* In-Zn-O in the amorphous phase (In:Zn at. ratio 1:3), O atom (bonded to 1 In and 3 Zn at 1.96 to 2.13 Å), quenched, defect-free, sample ID 7: LAK on r2SCAN geometries (remark: such values missed their lab check; a learned potential made the glass) ¹⁷O quadrupole coupling constant (C_Q) 2.98 MHz
* CHC(C)N adsorbed on Co/Si-terminated CoSi2(110): rev-vdW-DF2 (remark: this method missed its lab check) ΔE_form with CH₄, NH₃ and H₂ gases as the energy reference 4.01 eV
* amorphous phase of In-Ga-Zn-O with 3:2:1 cation stoichiometry, O atom (bonded to 2 In and 1 Ga; 3.12 Å from the defect) at an O vacancy holding one H (charge -1; as H on metal; the missing O was bonded to 2 In and 2 Ga; nearest metals Ga at 1.6 Å, Ga at 1.7 Å, In at 2.5 Å, In at 2.9 Å and In at 3.5 Å): r2SCAN (remark: not checked against measurements; a learned potential made the glass; metals trap two of the electrons, and in HSE06 such forms are almost never as stable as charge +1; includes a lasting rearrangement of the glass; without the cell's charged background, about 0.2 eV higher per unit of positive charge; with the core hole its sign may differ) ΔE_B(O 1s, initial state) with respect to the pristine-film O average -0.10 eV, initial-state O 1s core-level shift (CLS) from the same atom's binding energy in the pristine structure -0.13 eV
* α-Al₂O₃ (space group R-3c, rhombohedral), germanium dopant on an aluminum site, net magnetization 0 μB (q = -1), 1 μB (q = -2): HISS (remark: one charge is never the lowest (negative U)) mass-weighted lattice relaxation ΔQ between the -1 and -2 charge states 4.40 amu^½ Å, largest atom displacement on changing charge state, -1/-2 0.47 Å
* pristine tungsten (110) surface, one impact of a neutral 50 eV Ar atom, normal incidence, aimed 0.1 Å from the center of the widest gap in the top layer, impact parameters 1.57 and 1.73 Å to two top-layer W atoms, slab temperature 0 K, depth measured from the topmost host atom (negative above it): r2SCAN molecular dynamics (remark: one trajectory, not a mean) distance between the projectile and the closest atom at time 28.1 fs 1.71 Å, distance between the projectile and the closest atom at time 34.8 fs 1.71 Å, distance between the projectile and the closest atom at time 39.3 fs 1.48 Å, distance between the projectile and the closest atom at time 61 fs 2.00 Å, distance between the projectile and the closest atom at time 93 fs 2.82 Å, distance between the projectile and the closest atom at time 112.5 fs 3.31 Å
* reaction Al(dmap)I* → Al(dmap)* + I* on Al/Cu-terminated η2-CuAl(001) (axes b < c < a), dmap: 1-dimethylamino-2-propoxide: harmonic transition-state theory on optB88-vdW//rev-vdW-DF2 (remark: the same calculation in rev-vdW-DF2 missed its lab check on barriers; the saddle has no imaginary mode on a rigid slab) lg(k_fwd/s⁻¹) at 200 °C 9.0, lg(k_fwd/s⁻¹) at 300 °C 9.6, lg(k_fwd/s⁻¹) at 400 °C 10.0
* amorphous Ga-Zn oxide (Ga:Zn = 1:5), 78 O atoms, defect-free, quenched sample 4: r2SCAN with semicore states (remark: such values missed their lab check; a learned potential made the glass) all-site mean magnitude of C_Q (e²qQ/h) for ¹⁷O 3.04 MHz, mean oxygen-17 quadrupolar coupling magnitude C_Q for the 25 atoms with 3 metal nearest neighbours 4.49 MHz, mean oxygen-17 quadrupolar coupling magnitude C_Q for the 53 atoms with 4 metal nearest neighbours 2.36 MHz
* BN (space group F-43m), Cr on B's site, charge +1, spin 1, about Td symmetry: DD-PBE0 on HSE06 geometries sum of B atomic spin populations 0.14 electrons, sum of Cr atomic spin populations 1.96 electrons, sum of N atomic spin populations -0.09 electrons
* hydroxylated (-111) surface of monoclinic HfO₂ (2.3 terminal OH/nm², 2.3 bridging OH/nm², 2.3 H₂O/nm²), S atom (bonded to H and C, and to Hf of the surface) of intact adsorbed EtSH, θ = 0.76 nm⁻²: PBEsol ΔSCF on r2SCAN+rVV10 geometries (remark: not checked against measurements) ΔBE(S 2p3/2) vs. S bonded to H and C in EtSH(g) -0.54 eV
* O vacancy decorated with 2 H atoms in the interfacial region of GeO₂ on Ge(001), depth in a-GeO₂ = 0.4 Å, relative to interface 1: r2SCAN (remark: one site in one model; this method missed its lab check) O–H bond length in charge state 0 0.982 Å, harmonic-approximation O-H stretch wavenumber ν̃ at q = 0 3381 1/cm, anharmonic O-H stretch wavenumber, charge state 0 3082 1/cm, harmonic O-D bond-stretching wavenumber, charge state q = 0 2461 1/cm, anharmonic O-deuterium stretching vibrational frequency in the 0 charge state 2305 1/cm
* slab of Si(111) whose top-layer atoms are each capped with one H, etch step (*Si)2SiBr2 → the surface without it + SiBr2(g) (SiBr2 leaving; once the site has reacted with 1 HBr), in-plane cell area of 1.15 nm²: r2SCAN+rVV10 (remark: this method missed its lab check on barriers; the saddle may be that of another motion) ΔE‡ 2.68 eV, reverse activation barrier with respect to the adsorbed final state 0.20 eV, overall E_a (max. rise from any state to a later one, incl. desorption) 3.07 eV
* stack of 6 WSe₂ monolayers in AbA CaC AbA BcB CaC AbA order, registry given bottom first, anions in caps: HSE06 on r2SCAN+rVV10 geometries (remark: not checked against measurements) fraction of the VBM probability density in layer 6 from the bottom 14 %, CBM energy at 0.56 of the distance from Γ to K, referenced to the top-surface vacuum level -3.737 eV, CBM weight on layer 1 from the bottom 12 %, CBM weight on layer 2 from the bottom 37 %, CBM weight on layer 3 from the bottom 31 %, CBM weight on layer 4 from the bottom 15 %
* amorphous phase of In-Ga-Zn-O with 2:1:3 cation stoichiometry, O atom (neighbours Zn at 1.94 Å (which has 4 O), In at 2.04 Å (5 O), In at 2.05 Å (5 O); 3.08 Å from the defect) at an O vacancy (charge 0; the missing O was bonded to 2 In and 1 Zn; nearest metals Zn at 1.7 Å, In at 1.9 Å, In at 2.1 Å, In at 3.3 Å and Zn at 3.5 Å), smeared by 1 eV, energy axis anchored to the peak position measured for ZnO: r2SCAN with half a core hole (remark: such values missed their lab check; a learned potential made the glass; it may ionize in a larger cell) O K-edge onset energy (σ = 0.25 Mb) 530.71 eV, center of mass of the O K-edge XAS spectrum between 528 and 548 eV 538.69 eV, E_peak (O K-edge XAS, peak 1 of 3) 533.0 eV, E_peak (O K-edge XAS, 2nd of 3 peaks) 536.2 eV, oxygen K-edge NEXAFS peak position (3rd peak out of 3) 539.5 eV
* one N atom on free-standing monolayer h-BN with an O-substituted single B vacancy (its 3 rim atoms replaced by O): HSE06-D3(BJ) on r2SCAN+rVV10 geometries (remark: r2SCAN+rVV10 missed the one such barrier measured; the highest hop lies on one face, not in the crossing; the top is a crossing of two spin states, not a saddle; changing places with one of the sheet's atoms may be far easier; partly strain, at r2SCAN+rVV10's lattice constant) relative energy ΔE at the permeation TS (vs. free atom) 1.01 eV, permeation transition-state energy relative to ½ N₂ 5.89 eV, saddle-point energy for passage through the sheet, relative to the pristine-sheet adatom 1.22 eV
* In-Zn-O in the amorphous phase (In:Zn at. ratio 1:1), O atom (bonded to 4 In; 2.85 Å from the defect) at an O vacancy (charge 0; the missing O was bonded to 3 In and 1 Zn; nearest metals Zn at 1.6 Å, In at 2.0 Å, In at 2.0 Å, In at 2.9 Å and In at 3.1 Å): r2SCAN (remark: not checked against measurements; a learned potential made the glass; with the core hole its sign may differ) ΔE_B(O 1s, initial state) with respect to the pristine-film O average 0.55 eV, initial-state O 1s core-level shift (CLS) from the same atom's binding energy in the pristine structure 0.17 eV
* polar orthorhombic Hf₀.₅Zr₀.₅O₂(111) thin film (space group Pca2_1) with platinum (111) top and bottom electrodes shorted together, 6 cation planes thick, ordered alloy, fcc Pt strained to fit the film, abrupt single-domain model, polarization counted from cubic fluorite, with 1/2 O added for each outermost cation at its top interface, polarized away from the top interface: r2SCAN+rVV10 (remark: not checked against measurements; an electrode reconstructed; an electrode reconstructed in the reference capacitor; includes any change in the interface's reconstruction) oxidation energy of the stoichiometric interface (relative to O₂ at 0 K, uncorrected) -0.77 eV per O added
* HfZrO4 (space group Pc), Sr on Hf's site next to Ta on Hf's site, polar orthorhombic phase, Hf and Zr in alternate (001) planes, charge -2, spin 1/2, about C1 symmetry, nucleus: Zr with 7 O at 2.07 to 2.23 Å, 3.44 Å from the atom with the most spin: r2SCAN on HSE06 geometries Voronoi spin population of the atom 0.018 electrons
* bare Mo(110), C atom (bonded to 3 C, and to Mo of the surface) of intact adsorbed (2,4-dimethylpentadienyl)(ethylcyclopentadienyl)ruthenium, coverage 0.89 per nm²: r2SCAN on r2SCAN+rVV10 geometries (remark: partly dissociated, with a bond stretched by over 18%) Bader atomic charge q(C) in the electronic ground state -0.15 e, final-state Bader charge of C, including the core-hole charge -1.08 e, core-hole-induced increase in the adsorbate's Bader electron count (overestimates CT) 0.87
* a shorted capacitor of polar (Pca21) Hf0.5Zr0.5O2 (001) between Ti-ended TiB2(0001) electrodes, 8 cation planes thick, ordered alloy, AlB2-type TiB2 strained to fit the film, abrupt single-domain model, polarization counted from cubic fluorite: HSE06 band edges on the r2SCAN+rVV10 line-up (remark: this method missed its lab check; a band edge is near the Fermi level in r2SCAN+rVV10, so carriers may spill into the film; electrons in the film probably pin an interface's barrier) electron injection barrier at the electrode to which the polarization points 0.56 eV
* amorphous In-Ga-Zn oxide (In:Ga:Zn = 10:1:1), O atom (bonded to 4 In; 3.24 Å from the defect) at an O vacancy (charge 0; the missing O was bonded to 4 In; nearest metals In at 1.7 Å, In at 2.0 Å, In at 2.5 Å, In at 2.9 Å and Zn at 3.7 Å): LAK on r2SCAN geometries (remark: such values missed their lab check; a learned potential made the glass) ¹⁷O quadrupole coupling constant (C_Q) 2.15 MHz
* diffusion of the interstitial H along the coincidence interface of Si-terminated CoSi2(111) with bcc Ta(110), matched at 5:8 surface cells, rotated by 24.7°, Ta strained by 0.5% and -1.5%: RPBE (remark: the same calculation in r2SCAN missed its lab check; an idealized interface; the defect probably lies lower away from the interface) segregation energy referenced to the identical defect in bulk CoSi₂ (negative values favor segregation) -0.96 eV
* wurtzite Al₀.₆₇Sc₀.₃₃N(0001) capacitor with short-circuited Mo(110) electrodes, 8 cation planes thick, ordered alloy with zigzag chains of the rarer cation, bcc Mo strained to fit the film, abrupt single-domain model, with Ru in place of the metal of the electrode's first plane at its top interface, polarized away from the top interface, planes counted from the interface that the polarization points away from: r2SCAN+rVV10 (remark: not checked against measurements; an electrode reconstructed) layer-averaged cation Bader charge (cation layer 1) 2.20 e, layer-averaged cation Bader charge (cation layer 2) 2.23 e, layer-averaged cation Bader charge (cation layer 3) 2.23 e, layer-averaged cation Bader charge (cation layer 4) 2.22 e, layer-averaged cation Bader charge (cation layer 5) 2.22 e, layer-averaged cation Bader charge (cation layer 6) 2.22 e
* hydroxylated (001) face of anatase-phase TiO₂ bearing 4.7 terminal OH groups per square nanometer, S atom (in CH3O3S; bonded to 3 O and C) of the adsorbed product of the step OH* + MeSO3H → O3SMe* + H2O, θ = 0.78 nm⁻²: r2SCAN+rVV10 (remark: the real surface's full reconstruction is left out; the product may have lower forms) min. S-O bond distance 1.42 Å, longest S–O bond 1.50 Å, interatomic distance between bonded S and C atoms 1.76 Å, Δz above the uppermost heavy atom of the adsorbate-free surface 1.2 Å
* HF-induced Ti–O bond scission in TiF₃-OSi(OH)₃ (a cluster representing titanium silicate) in water, 3 additional explicit water molecules, 1 M etchant, pathway in which the metal first binds the incoming group: r2SCAN-D4/SMD//B3LYP-D4 (remark: this method missed its lab check; the change with temperature is unreliable; the metal has fewer neighbors than in many solids, so may react far more easily than its film; the metal may hold too few waters; ωB97M-V's barriers on metals are below measured ones; forms with a further bridge, which can be much lower, were left out) log10 of the per-bond transition state theory rate in s⁻¹ at 80 °C in 1 M etchant 7.3
* Mo₂C (space group Pbcn, orthorhombic), calcium dopant on a molybdenum site, chemical-potential range limited by precipitation of the pure elements or by vacancies forming spontaneously, without other compounds as competing phases: PBEsol on r2SCAN geometries (remark: not checked against measurements) defect formation energy of dissolved Ca, Mo-rich chemical potentials, bulk Ca reference 1.84 eV, defect formation energy of dissolved Ca, C-rich chemical potentials, bulk Ca reference 1.53 eV
* 3C-SiC, gold dopant on a silicon site, 3C polytype, charge -2, spin 1/2, about Cs symmetry, nucleus: C with 4 Si at 1.87 to 1.90 Å, 6.38 Å from the atom with the most spin, mean of 2 alike: DD-PBE0 on HSE06 geometries A_iso(¹³C) 14.7 MHz, dipolar ¹³C hyperfine coupling constant T (A∥ = a_iso + 2T) 1.94 MHz, Voronoi spin population of the atom 0.019 electrons
* second transition structure along the aqueous reaction pathway for F⁻-mediated Zr–O scission in ZrO₂ modeled as a Zr(OH)₃-OZr(OH)₃ cluster, 1 further explicit water, etchant at 1 mol/L, a path on which the metal first binds the new group; at this point: H transfer: B3LYP-D4/C-PCM Zr–O(leaving group) distance 2.059 Å, magnitude of the imaginary vibrational frequency 1265 1/cm
* interstitial H in amorphous In2O3 (in cells of 150 atoms), averaged across sites: DD-PBE0 (remark: a learned potential made the glass; not checked against measurements; in r2SCAN it would probably ionise first at most sites; a larger cell would probably lower r2SCAN's barrier at most sites) lowest barrier for a single H hop between metal atoms, charge state -1 0.83 eV
* O2 adsorbed on Rh(111) precovered with 9.9 CO per nm², 1.01 nm² cell: r2SCAN+rVV10//rev-vdW-DF2 (remark: the same calculation in rev-vdW-DF2 missed its lab check on clean surfaces; the slab's lower magnetic state isn't used) adsorption energy, with more negative values meaning stronger binding -1.09 eV
* gaseous LaH(NHMe)2, name: hydridobis(methylamido)lanthanum: G0W0@ωB97X-D3(BJ)//ωB97X-D3(BJ) (remark: not checked against measurements) electron binding energy of occupied level 7, numbered downward from the highest with degenerate levels taken together 15.1 eV, electron binding energy of occupied level 8, numbered downward from the highest with degenerate levels taken together 15.7 eV, electron binding energy of occupied level 9, numbered downward from the highest with degenerate levels taken together 20.9 eV, electron binding energy of occupied level 10, numbered downward from the highest with degenerate levels taken together 24.1 eV, electron binding energy of occupied level 11, numbered downward from the highest with degenerate levels taken together 24.7 eV, electron binding energy of occupied level 12, numbered downward from the highest with degenerate levels taken together 25.2 eV
* amorphous La2Si2O7, reaction La-O + H2 → La-H + H-O of one molecule with one La-O bond, mean over 3 typical bonds: rev-vdW-DF2 on r2SCAN+rVV10 geometries (remark: barely checked against measurements; a learned potential made the glass; probably about 0.2 eV too low, to judge by coupled cluster on molecules; the search is unsure in glasses with a metal; many such bonds gave no path; at some sites the attacked bond doesn't fully break) TS energy (relative to the isolated molecule and bare glass) 2.03 eV
* 2H-AlN, pair made of a lithium dopant on an aluminum site and a magnesium dopant on an aluminum site, charge -1, spin 1, about Cs symmetry, nucleus: N with 3 Al at 1.82 to 1.85 Å and 1 Li at 1.92 Å, 3.23 Å from the atom with the most spin, mean of 2 alike: HSE06 ¹⁴N principal hyperfine coupling constant (smallest in magnitude) 0.72 MHz, ¹⁴N principal hyperfine coupling constant (middle by magnitude) 1.56 MHz, ¹⁴N hyperfine A-tensor eigenvalue with the largest absolute value 5.18 MHz, core contribution to A_iso(¹⁴N) -1.63 MHz